Formula & Case & Method & Remark & Free energy of activation ΔG_act (80 °C, max. rise from reactants or any prior minimum) [kJ mol⁻¹] & log10 of the Eyring rate constant per bond (s⁻¹) at 80 °C and 1 M preassociated etchant \\
\hline
Si–Si bond cleavage in the silicon cluster model Si(SiH3)F2-SiH3 by HF and H3O⁺ in aqueous solution & reactants plus 3 explicit H2O, preformed etchant complex conc. 1 M, associative mechanism & ωB97M-V/SMD//B3LYP-D4 & this method missed its lab check; the change with temperature is unreliable & 117.1 & -4.5 \\